DFT results

| crystal | space group | theory | remark | ΔE$_f$ [eV atom⁻¹] |
|---|---|---|---|---|
| trigonal Ru$_2$Nb$_3$HfN$_6$ | No. 156 | r2SCAN | - | -0.57 |
| cubic RhMoTaTi | No. 216 | PBEsol | - | -0.47 |
| rhombohedral InB$_3$N$_3$P | No. 160 | r2SCAN-L | - | -0.19 |
| hexagonal SnCuSc | No. 186 | MS2 | doubtful: it includes the strain energy of another functional's geometry | -0.63 |
| monoclinic Sn$_8$In$_2$CaSr | No. 12 | vdW-DF2 | doubtful: it includes the strain energy of another functional's geometry | -0.05 |
| monoclinic Tl$_2$YLaTeS$_3$ | No. 6 | r2SCAN | - | -1.62 |
| cubic AlW | No. 221 | MS1 | - | 0.34 |
| orthorhombic PbInFe$_2$ | No. 44 | PET-OMat-S (machine-learned potential) | - | 0.21 |